Simulation summary

CCSD(T)//ωB97X-D3(BJ) predicts that the gas-phase dissociative electron attachment e⁻ + CoMe(CO)3 → Co(CO)3 + CH3⁻ (remark: not checked against measurements; some of this molecule's thresholds have a large triples correction; a ground state's spin is unsure; spin-contaminated) has a thermochemical reaction threshold ΔE(0 K) of 2.09 eV.